Calculated properties

Compound	System	Theory	Bader charge of the reacting H atom in the activated complex [e]
uncovered monoclinic ZrO2 (-111)	etch step *OH + *OH → *O + H2O(g) (H2O forming from OH and a neighbouring OH; once the site has reacted with 2 HF), 1.33 nm² surface cell	r²SCAN+rVV10	0.63